According to BEEF-vdW on rescaled rev-vdW-DF2 geometries, O diffusion toward the bulk at the Cu(110) surface (θ_O = 1.8 atoms/nm², lowest surface minimum → lowest subsurface minimum ≤ 2.15 Å deep) has an overall electronic energy barrier (w/o ZPVE) of 1.76 eV.
At the CCSD(T)//ωB97X-D3(BJ) level, gaseous SeEt2 (name: diethylselenium) (remark: not checked against measurements; the ion is at best metastable) shows an AEA (anion consists of loosely bound fragments) of -0.61 eV and an anion vertical detachment energy (anion consists of loosely bound fragments) of 1.98 eV.
According to HSE06, an O vacancy with added H near the interface of nitrided SiO2 on the polar faces of 4H-SiC (0.9 Å into the amorphous SiO2 from interface 1, the Si face, (0001), of 4H-SiC against nitrided SiO2) (remark: one site in one model) has an integrated spin density in charge state 0 of 1 μB, a distance from the H atom to its nearest bonded neighbor, Si, in the 0 charge state of 1.461 angstrom, an IAO partial charge on H (charge state 0) of -0.18 e and a largest Hirshfeld atomic magnetic moment, on Si, in charge state 0 of 0.58 μB.
According to rev-vdW-DF2, the B_Al defect 4.2 Å beneath the Al/Ru-terminated (110) surface of RuAl (remark: this method missed its lab check on pure metals) has a B-on-Al defect formation energy E<sub>f</sub> (chemical potentials: gas-phase BH<sub>3</sub> − 3/2 H<sub>2</sub> for B, elemental solid for Al) of 0.92 eV.
According to detailed balance with unit sticking on r2SCAN+rVV10//rev-vdW-DF2, cyclo[CH(SiI3)CHCHCHCH] adsorbed on Ni/Si-terminated NiSi(111) (remark: the same calculation in rev-vdW-DF2 missed its lab check on binding energies) has a log10 k<sub>des</sub> (s⁻¹) at 200 °C of -4.8, a log10 k<sub>des</sub> (s⁻¹) at 300 °C of -0.5 and a log10 k<sub>des</sub> (s⁻¹) at 400 °C of 2.6.
According to rev-vdW-DF2, CHC on the Si-terminated (111) surface of CoSi<sub>2</sub> has a net QTAIM charge on the adsorbate of -1.48 e, a work function change upon adsorption at one adsorbate per 1.12 nm² of -0.23 eV and a highest-frequency harmonic mode of the adsorbate of 3008 cm^-1.
At the PBEsol on r2SCAN+rVV10 geometries level, an unsupported 8-cation-layer (101) slab cleaved from ferroelectric o-ZrO<sub>2</sub> (Pca21) (1 adsorbed H<sub>2</sub>O per face in a 37 Å² cell, negative face given 1 H⁺ taken from the positive face, polar direction c) (remark: not checked against measurements; sensitive to the arrangement of H) shows a vacuum level difference between the polar faces (positive minus negative) of -0.39 eV.
According to transition-state theory on r2SCAN+rVV10, the reaction Si-H* + SiMe3(NMe2) → Si-NMe2* + SiHMe3 (SiMe3(NMe2) = (dimethylamino)trimethylsilane) on β-Si<sub>3</sub>N<sub>4</sub>(0001) surface terminated with 6.0 Si-H and 6.0 NH groups per nm² (10 Pa gas pressure, 1.50 nm² cell) (remark: this method missed its lab check on sticking probabilities; with estimated vibrations) has a base-10 logarithm of the per-site net rate in s⁻¹ at 150 °C, assuming no competing reactions of -23.4, a base-10 logarithm of the per-site net rate in s⁻¹ at 250 °C, assuming no competing reactions of -19.6, a base-10 logarithm of the per-site net rate in s⁻¹ at 350 °C, assuming no competing reactions of -17.0 and a base-10 logarithm of the per-site net rate in s⁻¹ at 450 °C, assuming no competing reactions of -15.0.